Calculated properties

## iron nickel phosphide FeNiP₄ in P2₁
r2SCAN results
formation energy per atom: -0.4 eV/atom

## lonsdaleite (carbon)
r2SCAN+D3 results
formation energy per atom: 0.1 eV/atom
observed: C (diamond, Fd-3m): formation enthalpy 1.8 kJ/mol, or 0.0187 eV/atom (298.15 K, relative to graphite)

## YZn12 in I4/mmm
PBE results
formation energy per atom: -0.2 eV/atom

## sodium strontium zinc nitride NaSr₂Zn₂N₃ in I4/mmm
r2SCAN results
formation energy per atom: -0.2 eV/atom

## intermetallic Sm₃Pd₃Bi₄ in I-43d
r2SCAN results
formation energy per atom: -0.9 eV/atom

## Sr₃TeO₄I₂ in Amm2
r2SCANh results
formation energy per atom: -2.3 eV/atom

## VClF₂ in Cc
r2SCAN+U results
formation energy per atom: -2.6 eV/atom

## sodium ozonide (NaO₃) in Imm2
r2SCAN+rVV10 results
formation energy per atom: -0.7 eV/atom

## CsRb₃(CN₂)₂ in P-3m1
r2SCAN results
formation energy per atom: -0.5 eV/atom

## silver technetium chloride AgTcCl₆ in C2
HSE06+D3 results
formation energy per atom: -0.7 eV/atom

## cerium uranium cobalt boride Ce₂U₄Co₉B₄ in P6/mmm
r2SCAN results
formation energy per atom: -0.2 eV/atom

## NaMg₂PCl₂ in P-3m1
r2SCAN+rVV10 results
formation energy per atom: -1.6 eV/atom

## strontium magnesium palladium germanide SrMgPd₃Ge in P-6m2
r2SCAN results
formation energy per atom: -0.7 eV/atom

## NaBa2InBi4 in Cm
r2SCAN results
formation energy per atom: -0.7 eV/atom

## scandium beryllium carbide ScBe₂C₂ in P-3m1
r2SCAN results
formation energy per atom: -0.3 eV/atom

## cesium sodium tin fluoride CsNaSn₂F₆ in P6₃mc
r2SCAN results
formation energy per atom: -2.6 eV/atom

## CaZn2Ge2 in I4/mmm
r2SCAN results
formation energy per atom: -0.4 eV/atom

## intermetallic CoPd in Pnma
PBE results
formation energy per atom: 0.1 eV/atom

## manganese chromium oxide MnCr₂O₈ in P-3
r2SCAN+U+rVV10 results
formation energy per atom: -1.5 eV/atom

## intermetallic Gd₆Co₂Sn in Immm
PBE results
formation energy per atom: -0.3 eV/atom

## Cd(AsF6)F in Pmma, no spin
r2SCAN results
formation energy per atom: -2.3 eV/atom

## SrMnBeAs2 in P4/nmm
r2SCAN+rVV10 results
formation energy per atom: -0.8 eV/atom

## LiCu3Cl4 in C2
r2SCAN results
formation energy per atom: -0.9 eV/atom

## Co₂(PO₄)F in I4₁/amd
r2SCAN+rVV10 results
formation energy per atom: -2.0 eV/atom